Simulation summary

According to PET-OMAD-S (machine-learned potential), PtGa in P213 has a B_0 of 181 GPa. At the DFT (PBEsol) level, the Ru-Os-Al compound RuOsAl4 in Cmmm, no. 65 shows a cell volume per atom of 14 A^3/atom.